crystal	case	functional	Si–O distance to the leaving group [Å]
the first intermediate in the aqueous cleavage of the Si-O bond of Si(OSiH3)(OH)F-OSiH3 (a cluster model of SiO2) by H3PO4 with H3O⁺	3 further explicit waters, etchant at 1 mol/L, its parts already together, associative path; at this point: adduct	B3LYP-D4/C-PCM	1.649